Simulation summary

| Compound | Symmetry | Case | Method | Remark | Magnetic moment [μ_B/atom] |
|---|---|---|---|---|---|
| CePb2S6W | P4/mmm, tetragonal | - | GGA-PBEsol | doubtful | 0.1 |
| CoMn15 | Pm-3m, cubic | - | GGA-PBE | - | 1.1 |
| Al4Ce | I4/mmm, tetragonal | - | GGA-PBEsol | - | 0.1 |
| FeH2O2 | - | free-standing 2D crystal, -0.5% biaxial strain in its plane | GGA-PBEsol | - | 0.8 |